HfGeN2O in Cm, Si substitutional on N (next to 2 Ge and 1 Hf), 1/14 substitution by SOGGA11 → M_tot per cell 1 μ_B, max. atomic spin moment m_s 0.258 μ_B
M-type LuTaO4, Zn substitutional on Ta, 1/4 substitution by r2SCAN+rVV10 → M_tot per cell 3 μ_B, max. atomic spin moment m_s 0.766 μ_B
LaCoN3 in C2/m, Fe substituting for Co, 25% Fe by WC → M_tot per cell 1 μ_B, max. atomic spin moment m_s 0.914 μ_B
InGa2AlAs4 in Pmm2, Fe substituting for Ga (site 1 of 2), 1 in 8 by r²SCAN → M_tot per cell 5 μ_B, max. atomic spin moment m_s 3.610 μ_B
Cu2ZnSiS2Te2 in Fmm2, Cl substituting for S, 1 in 8 by r2SCAN+D4 → M_tot per cell 1 μ_B, max. atomic spin moment m_s 0.217 μ_B
Zn3In2Se6 in P3m1, neutral Cu interstitial, 33-atom cell by LDA (remark: doubtful) → M_tot per cell 0.000 μ_B, max. atomic spin moment m_s 0.000 μ_B
SrNiTeO6 in P312, neutral O vacancy, calculated in a cell of 27 atoms by r2SCAN+rVV10 → M_tot per cell 2 μ_B, max. atomic spin moment m_s 0.857 μ_B
MoIrCo3Ni3 in P-4m2, Al substitutional on Ni (next to 4 Co, 4 Ir and 4 Ni), 1/12 substitution by r²SCAN (remark: doubtful) → M_tot per cell 22.75 μ_B
In8PAs3Sb4 in Pm, neutral Sb vacancy (site 4 of 4), calculated in a cell of 32 atoms by LDA (remark: doubtful) → M_tot per cell 0.170 μ_B, max. atomic spin moment m_s 0.026 μ_B
LiInP2O7 in P21, neutral Li interstitial, calculated in a cell of 44 atoms by optB88-vdW → M_tot per cell 1 μ_B, max. atomic spin moment m_s 0.431 μ_B
CrI3 in P-31m, neutral Cr vacancy, calculated in a cell of 24 atoms by r2SCAN+D3(BJ) → M_tot per cell 12 μ_B, max. atomic spin moment m_s 3.149 μ_B
In6AlP5Sb2 in R3m, neutral Sb vacancy (next to 1 Al and 3 In), 42-atom cell by Hartree-Fock (remark: doubtful) → M_tot per cell 1 μ_B
PtAgO2 in C2/m, Ir substitutional on Pt, 1/6 substitution by r2SCAN+D3(BJ)-ATM → M_tot per cell 0.982 μ_B, max. atomic spin moment m_s 0.376 μ_B
KTcCl3 in Cc, Se substitutional on Cl (site 1 of 6), 1/24 substitution by MS1 → M_tot per cell 1 μ_B, max. atomic spin moment m_s 0.474 μ_B
GeBi2Te4 in R-3m, Mo substitutional on Ge, 1/4 substitution by rVV10 (remark: doubtful: the moment doesn't fit the electron count, so bands are partly filled on this k-mesh) → M_tot per cell 3.646 μ_B, max. atomic spin moment m_s 2.450 μ_B
TlSnCl3 in R-3, neutral Tl vacancy, 30-atom cell by r²SCAN → M_tot per cell 1 μ_B, max. atomic spin moment m_s 0.244 μ_B
Ga7AlTe3Se5 in P3m1, Cl substituting for Se (site 2 of 5), 1 in 15 by r2SCAN+D3(BJ) (remark: doubtful) → M_tot per cell 0.250 μ_B, max. atomic spin moment m_s 0.024 μ_B
thortveitite-type Sc2Si2O7, Pd substitutional on Sc, with 10% palladium by r²SCAN → M_tot per cell 1 μ_B, max. atomic spin moment m_s 0.646 μ_B
Ge3N4 in P31c, Re substitutional on Ge (site 2 of 2), 1/12 substitution by LDA → M_tot per cell 1 μ_B, max. atomic spin moment m_s 0.629 μ_B
chalcopyrite ZnSiP2 in I-42d, Rh substitutional on Zn, 1/8 substitution by GAM (remark: doubtful) → M_tot per cell 0.325 μ_B, max. atomic spin moment m_s 0.125 μ_B
kononovite (NaMgSO4F), neutral F vacancy, calculated in a cell of 32 atoms by PBEsol → M_tot per cell 1 μ_B, max. atomic spin moment m_s 0.057 μ_B
hexagonal InGaO3, Ni substitutional on Ga, 1/8 substitution by r²SCAN → M_tot per cell 1 μ_B, max. atomic spin moment m_s 0.797 μ_B
Na2PbMnCl6 in R3, Cr substitutional on Mn, 1/4 substitution by SOGGA → M_tot per cell 19 μ_B, max. atomic spin moment m_s 4.397 μ_B
NiV2O6 in C2/c, neutral O interstitial, calculated in a cell of 36 atoms by r2SCAN+rVV10 → M_tot per cell 8 μ_B, max. atomic spin moment m_s 1.686 μ_B
K2SrCr2O8 in R-3m, neutral Sr vacancy, calculated in a cell of 52 atoms by r2SCAN+rVV10 → M_tot per cell 2 μ_B, max. atomic spin moment m_s 0.147 μ_B
RbFe2Te3 in Cmcm, neutral Fe vacancy, calculated in a cell of 24 atoms by HSE06 → M_tot per cell 4 μ_B, max. atomic spin moment m_s 3.467 μ_B
BaPbSn2O6 in Pmm2, K substitutional on Ba, 1/4 substitution by HSE06 (remark: doubtful) → M_tot per cell 1 μ_B
LiCa2NTe in P4/mmm, neutral Li vacancy, calculated in a cell of 30 atoms by r²SCAN (remark: doubtful) → M_tot per cell 0.111 μ_B, max. atomic spin moment m_s 0.037 μ_B
CuFeSe2 in P-42m, Mg substituting for Cu (6-fold site), 1 in 8 by N12 (remark: doubtful) → M_tot per cell 0.001 μ_B, max. atomic spin moment m_s 2.902 μ_B
bridgmanite (MgSiO3), Fe substitutional on Mg, 1/8 substitution by r2SCAN+rVV10 → M_tot per cell 4 μ_B, max. atomic spin moment m_s 3.504 μ_B
Rb3NiF7 in P4/mbm, O substitutional on F (6-fold site), 1/28 substitution by PBEsol → M_tot per cell 1 μ_B
LiBa2CuP2 in P-6m2, Cd substitutional on Li, 1/4 substitution by r²SCAN (remark: doubtful) → M_tot per cell 0.330 μ_B, max. atomic spin moment m_s 0.015 μ_B